At the PBE level, C2NbSi (space group P3m1) (+2.4% biaxial strain in the (11-20) plane) shows a N(E) within ~0.2 eV of EF of 0.275 states/eV per atom, an elastic strain energy of 17.67 meV/atom and an avg. in-plane stress (+ = tension) of 9.386 GPa.
According to RPBE, BaMnPb2 (space group I4/mmm) has a N(E) within ~0.2 eV of EF of 0.725 states/eV per atom and a maximum local spin moment of 3.992 μB.